According to DFT-HSE06, a germanium dopant on a tin site (site 1 of 2) in Pd$_{12}$CuSn$_3$ (P4/mmm) (1 in 6) has a density of states within about 0.4 eV of the Fermi level of 0.433 states/eV per atom. At the DFT-PBEsol level, a neutral interstitial hydrogen atom in Mg$_3$Zr (P4/mmm) (32-atom cell) shows a density of states within about 0.4 eV of the Fermi level of 0.546 states/eV per atom. At the SG4 level, ordered Mg$_{1.5}$Cd$_{1.5}$La$_4$Ge (I4/mmm) shows a density of states within about 0.4 eV of the Fermi level of 0.957 states/eV per atom and an energy of mixing from Mg3La4Ge and Cd3La4Ge in the P4/mmm structure of 3.752 meV/atom. At the N12 level, neutral antisite silver on the aluminum sublattice in LaYAgAl (F-43m) (32-atom cell) shows a density of states within about 0.4 eV of the Fermi level of 0.924 states/eV per atom. At the BEEF-vdW level, an oxygen dopant on a phosphorus site in Ni$_8$In$_2$P (P4/mmm) (1 in 4) shows a density of states within about 0.4 eV of the Fermi level of 0.884 states/eV per atom. According to DFT-r2SCAN, a neutral F vacancy (site 3 of 3) in AgHgF6 (P-1) (32-atom cell) has a density of states within about 0.4 eV of the Fermi level of 0.197 states/eV per atom. According to DFT-r2SCAN, VCu2 (Immm) has a density of states within about 0.4 eV of the Fermi level of 0.769 states/eV per atom. According to HSE03, a zinc dopant on an indium site (site 1 of 2) in In$_3$Te$_4$ (R-3m) (1 in 12) (remark: doubtful) has a density of states within about 0.4 eV of the Fermi level of 0.189 states/eV per atom. At the DFT-r2SCAN level, a neutral interstitial helium atom in Ru$_2$PtGa$_4$ (I4/mmm) (28-atom cell) shows a density of states within about 0.4 eV of the Fermi level of 0.370 states/eV per atom. According to BLYP, Zr$_3$CoRuSn$_3$ (P-62c) has a density of states within about 0.4 eV of the Fermi level of 0.588 states/eV per atom. At the HSEsol level, Ni$_2$MnFe (C2) shows a density of states within about 0.4 eV of the Fermi level of 0.308 states/eV per atom, a spin polarisation near the Fermi level of -26.42 % and a largest spin moment on one atom of 3.734 μB. According to DFT-r2SCAN, a neutral Al-on-Rh antisite in RuRhAl2 (Fm-3m) (32-atom cell) (remark: doubtful) has a density of states within about 0.4 eV of the Fermi level of 0.226 states/eV per atom. According to DFT-PBEsol, Mn5Al (Cmmm) has a density of states within about 0.4 eV of the Fermi level of 1.167 states/eV per atom, a spin polarisation near the Fermi level of 41.24 % and a largest spin moment on one atom of 2.507 μB. At the LAK level, Bi substituting for Sn (site 3 of 3) in Ru5Sn7 (I4mm) (14.3% Bi) (remark: doubtful: the average over energy may be far from the value at the Fermi level itself, and can even change the other way) shows a density of states within about 0.4 eV of the Fermi level of 0.619 states/eV per atom. At the DFT-r2SCAN level, an arsenic dopant on a sulfur site in Ti$_2$N$_2$S (P6$_3$/mmc) (1 in 6) shows a density of states within about 0.4 eV of the Fermi level of 0.142 states/eV per atom. At the DFT-r2SCAN level, neutral antisite germanium on the magnesium sublattice in MgRuCoGe (F-43m) (32-atom cell) shows a density of states within about 0.4 eV of the Fermi level of 0.359 states/eV per atom. According to DFT (LDA), the neutral nickel vacancy (next to 8 Ni and 2 Si) in YNi$_{11}$Si (C2/m) (26-atom cell) has a density of states within about 0.4 eV of the Fermi level of 1.629 states/eV per atom, a spin polarisation near the Fermi level of -9.36 %, a net spin moment of the cell of 1.9 μB and a largest spin moment on one atom of 0.138 μB. According to DFT-PBEsol, a manganese dopant on an iridium site (4-fold site) in Ca$_2$Ir$_3$PtSi$_4$ (C222) (1 in 9) has a density of states within about 0.4 eV of the Fermi level of 0.495 states/eV per atom, a spin polarisation near the Fermi level of -1.27 %, a net spin moment of the cell of 0.264 μB and a largest spin moment on one atom of 0.294 μB. At the DFT-PBEsol level, an aluminum dopant on a zinc site in Mg$_3$Pt$_3$Zn$_2$ (P6$_3$/mcm) (1 in 8) shows a density of states within about 0.4 eV of the Fermi level of 0.374 states/eV per atom. According to DFT-r2SCAN, a mercury dopant on an indium site in InCrO$_2$ (R-3m) (1 in 7) has a density of states within about 0.4 eV of the Fermi level of 0.200 states/eV per atom, a spin polarisation near the Fermi level of 84.55 %, a net spin moment of the cell of 20.33 μB and a largest spin moment on one atom of 2.862 μB. At the vdW-DF3-opt2 level, Zr$_3$Pd$_4$Ge$_2$Si$_2$ (C2/m) shows a density of states within about 0.4 eV of the Fermi level of 0.383 states/eV per atom. At the DFT-HSE06 level, neutral antisite copper on the aluminum sublattice (next to 6 Al and 6 Cu) in NiCu$_2$Al$_2$ (R3m) (35-atom cell) shows a density of states within about 0.4 eV of the Fermi level of 0.314 states/eV per atom. According to HSEsol, Ca$_6$AgGa$_5$ (Cmmm) has a density of states within about 0.4 eV of the Fermi level of 0.408 states/eV per atom. At the r2SCAN+D3(BJ)-ATM level, a tungsten dopant on a titanium site (site 2 of 3) in ordered Hf$_{0.25}$Ti$_{0.75}$N (C2/m) (1 in 18) shows a density of states within about 0.4 eV of the Fermi level of 0.388 states/eV per atom. According to vdW-DF-cx, MgLaPtGe2 (I-4m2) has a density of states within about 0.4 eV of the Fermi level of 0.264 states/eV per atom. According to r2SCAN-L, a neutral B interstitial in Rh8Pd (I4/mmm) (27-atom cell) has a density of states within about 0.4 eV of the Fermi level of 1.468 states/eV per atom. According to r2SCAN+SOC, the neutral germanium vacancy (5-fold site) in SrMg$_4$Ge$_3$ (P4/mmm) (32-atom cell) (remark: doubtful: the average over energy may be far from the value at the Fermi level itself, and can even change the other way) has a density of states within about 0.4 eV of the Fermi level of 0.152 states/eV per atom. At the DFT-PBEsol level, a silicon dopant on a carbon site (next to 1 Al and 3 W) in WAlC$_2$ (P3m1) (1 in 18) shows a density of states within about 0.4 eV of the Fermi level of 0.332 states/eV per atom. According to DFT-PBEsol, an antimony dopant on a bismuth site in Ca$_2$BiO$_4$ (I4$_1$/amd) (1 in 4) has a density of states within about 0.4 eV of the Fermi level of 0.246 states/eV per atom. At the v2-sregTM level, Be substituting for Cr in Cr (Im-3m) (1 in 32) shows a density of states within about 0.4 eV of the Fermi level of 0.694 states/eV per atom. At the DFT-PBEsol level, UOTe (P4/nmm) (remark: doubtful) shows a density of states within about 0.4 eV of the Fermi level of 1.692 states/eV per atom and a spin polarisation near the Fermi level of 91.85 %. At the DFT-r2SCAN level, neutral antisite ruthenium on the platinum sublattice (5-fold site) in Ca$_2$RuPt$_3$Si$_4$ (P-4m2) (30-atom cell) shows a density of states within about 0.4 eV of the Fermi level of 0.397 states/eV per atom.